Simulation summary

tetragonal CdSr2Ba (I4/mmm, #139) by HISS → DOS near EF (about ±0.2 eV) 0.871 states/eV per atom, polycrystalline shear modulus in the Voigt-Reuss-Hill approximation 9.67 GPa, modulus of elasticity (Hill average) 23.67 GPa, C11 26.84 GPa, C12 7.39 GPa, C13 9.53 GPa
rutile MgF2 (P42/mnm), started as rutile by PBEsol+D3(BJ) → theoretical minimum direct energy gap 7.039 eV [measured: band gap = 12.2 eV]
orthorhombic Ga3BP3Bi (Amm2, #38) by r2SCAN+D3(BJ) → CBM effective mass 0.19 mₑ
orthorhombic ordered Mo0.5W0.5Ge2 (Cmmm, #65), at 3 GPa by PBEsol → average volume per atom 14.6 Å³/atom
tetragonal Cu3Nb (P4/mmm, #123) by r2SCAN → average volume per atom 13.2 Å³/atom
orthorhombic ZrMg2O4 (Pbam, #55), on the lattice of Mg2TiO4 by PBEsol → mean nearest-neighbour distance 2.002 Å, average Zr-site bond length (6 nearest neighbors) 2.052 Å
AgLaZnIn2 (I4mm) by PBEsol (remark: without LO-TO splitting) → highest Γ-point phonon frequency 216 1/cm
trigonal Pt3Ti2ZrSi3 (P3m1, #156), -1% biaxial strain in the (0001) plane by r2SCAN → a-axis lattice constant 4.159 Å, c 10.42 Å, density ρ 9.107 g/cm3, mean nearest-neighbour distance 2.537 Å, minimum first-shell distance around Zr 2.605 Å, largest Zr–ligand distance in the first coordination shell 2.676 Å
orthorhombic NiCu2Y6Mg3 (Cmmm, #65), -1% biaxial strain in the (010) plane by r2SCAN → lowest ω_opt(Γ) (< 0 if imaginary) 67.49 1/cm
hexagonal ZnCr2B (P6_3/mmc, #194) by r2SCAN → DOS near EF (about ±0.2 eV) 0.931 states/eV per atom
BaCaCdSb2 (Cmc21) by PET-MAD-S 1.6 (machine-learned potential) → average volume per atom 33.2 Å³/atom
SnPbHf2O6 (R3m) by HSE06+BSE → refractive index at 589 nm including excitonic effects 2.548
tetragonal W3NbTa2 (P4/mmm, #123) by HSE06 → DOS near EF (about ±0.4 eV) 0.637 states/eV per atom
Zr3HfCN3 (I4mm) by r2SCAN → density ρ 8.615 g/cm3, mean nearest-neighbour distance 2.281 Å, a-axis lattice constant 4.600 Å, c 9.223 Å, average Zr-site bond length (6 nearest neighbors) 2.306 Å
rhombohedral ordered CdS0.25Te0.75 (R3m, #160) by r2SCAN (remark: without LO-TO splitting) → highest Γ-point phonon frequency 265 1/cm
Al2B2P3Sb (R3m) by PBEsol → CBM effective mass 0.36 mₑ